Calculated properties

PET-MAD corrected by r2SCAN run on Na₂LaAg(BO₃)₂ (P2₁/c), temperature: 800 finished: difference between the highest and lowest linear thermal expansion coefficients along the crystallographic axes over 300–800 K, from molecular dynamics with a DFT-corrected machine-learning potential = 27.5 10⁻⁶/K